DFT results

optB86b-vdW run on monolayer BN on a polar monolayer of α-In2Se3-type Ga2Se3, √7×√7 on √3×√3 cells, rotated by 11°, the polar layer strained to fit, the polar layer's dipole away from BN, which lies on its sixfold side (remark: not checked against measurements) finished: valence band maximum relative to the vacuum above = -5.966 eV, conduction band minimum relative to the vacuum above = -5.082 eV
rev-vdW-DF2 run on a 4-layer stack of WS2 in AbA BcB CbC BaB stacking, sites lettered from the bottom, anions in capitals (remark: not checked against measurements) finished: valence band maximum relative to the vacuum above = -5.446 eV, conduction band minimum relative to the vacuum above = -4.331 eV
DFT (LDA) run on a 5-layer stack of MoS2 in AbA BaB AbA BaB AbA stacking, sites lettered from the bottom, anions in capitals (remark: not checked against measurements) finished: valence band maximum relative to the vacuum above = -5.455 eV, conduction band minimum relative to the vacuum above = -4.645 eV
DFT-r2SCAN run on single SnSe sheet adopting the SnS crystal structure, biaxial strain: +1%, starting geometry for relaxation: polar (remark: not checked against measurements) finished: valence band maximum relative to the vacuum above = -4.841 eV, conduction band minimum relative to the vacuum above = -3.236 eV
rev-vdW-DF2 with spin-orbit coupling run on WSe2 (3 layers, stacked AbA BcB CaC), anion positions in capital letters, lowest atomic plane first (remark: not checked against measurements) finished: valence band maximum relative to the vacuum above (at K) = -5.085 eV, share of the valence band maximum on layer 1 from the bottom = 0.00 %, share of the valence band maximum on layer 2 from the bottom = 1 %, share of the valence band maximum on layer 3 from the bottom = 99 %, conduction band minimum relative to the vacuum above (at 0.56 of the way from Γ to K) = -4.119 eV, share of the conduction band minimum on layer 1 from the bottom = 39 %
rev-vdW-DF2 with spin-orbit coupling run on AbA–CbC bilayer heterostructure with MoSe2 beneath H-WSTe (atomic planes S, W, Te from the top down), anion positions in capital letters, lowest plane first, strained to remove the lattice mismatch (remark: not checked against measurements) finished: valence band maximum relative to the vacuum above (at 0.06 of the way from Γ to K) = -5.953 eV, share of the valence band maximum on layer 1 from the bottom = 2 %, share of the valence band maximum on layer 2 from the bottom = 98 %, conduction band minimum relative to the vacuum above (at K) = -5.351 eV, share of the conduction band minimum on layer 1 from the bottom = 100 %, share of the conduction band minimum on layer 2 from the bottom = 0.00 %
HSE06 on r2SCAN+rVV10 geometries run on ML GaS atop polar ML CuInP2S6, √3×√3 GaS on the Cu side of the 1×1 polar layer, rotated 30°, polar layer strained to match and polarized toward the interface (remark: not checked against measurements) finished: valence band maximum relative to the vacuum above (at K in the supercell's folded zone) = -6.547 eV, share of the valence band maximum on layer 1 from the bottom = 100 %, share of the valence band maximum on layer 2 from the bottom = 0.00 %, conduction band minimum relative to the vacuum above (at Γ in the supercell's folded zone) = -3.856 eV, share of the conduction band minimum on layer 1 from the bottom = 94 %, share of the conduction band minimum on layer 2 from the bottom = 6 %
rev-vdW-DF2 run on stack of α-In2Se3-type Ga2Se3 (fourfold side down), α-In2Se3-type Ga2Se3 (fourfold side up) and α-In2Se3-type Ga2Se3 (fourfold side up) (bottom to top) in AbBcA BaCcB CbAaC stacking, anion positions in capital letters, lowest atomic plane first (remark: not checked against measurements; rough, as the gap is nearly or fully closed) finished: valence band maximum relative to the vacuum above = -4.202 eV, conduction band minimum relative to the vacuum above = -4.173 eV